First-principles data

Bi2Mg4O9 (P-3c1, No. 165), F_i defect
functional: r2SCAN meta-GGA
remark: with one O atom pushed out of its site, with the framework broken
E_bind (single F interstitial): -0.30 eV

HfCuSi2 (P4/nmm, No. 129)
functional: r²SCAN+rVV10
ΔEf: -0.50 eV atom⁻¹